compound	space group	system	theory	calculated smallest direct gap [eV]	experiment
BSb (boron antimonide)	-	two-dimensional (2D) nanosheet	HSE06@PBE	0.565	-
CuCl (copper(I) chloride)	#129	-	r²SCAN	1.558	CuCl (F-43m): band gap 3.4 eV (direct)
H2HfTeO6	R-3	-	PW91	2.873	-
LiNbO3-type lithium tantalate	-	-	PBE0@PBE	6.280	smallest direct gap 4.9 eV (298 K)
GaAl2PAs2	P3m1	+2% biaxial strain in the (0001) plane, other dimensions held	TASK	2.207	-
Al2GaP3 (aluminum gallium phosphide)	#9	-	r2SCAN+D3(BJ)	2.274	-
CdMg4SSe4	#44	-	HSEsol	3.057	-
InGa2AlO6 (indium gallium aluminum oxide)	#146	-	HSE06@PBE	4.395	-